[DFT (r2SCAN)] monoclinic C2La2Mn2N [C2/m, monoclinic]: formation energy per atom = -0.5 eV per atom
[r²SCAN+rVV10] monoclinic Br6IIr [C2/m, monoclinic]: 5d-projected local density of states at the Fermi level per eV per iridium atom = 1.15, 5p-projected local density of states at the Fermi level per eV per iodine atom = 0.52, 4p-projected local density of states at the Fermi level per eV per bromine atom = 0.60